Simulation summary

orthorhombic Ni2SbTe2 (Amm2, orthorhombic), (100)-oriented surface by r2SCAN → E_ad of C using r²SCAN 4.49 eV, CH3 adsorption energy (r2SCAN) 0.65 eV, ΔE(C*) − ΔE(CH3*) computed with r2SCAN 3.84 eV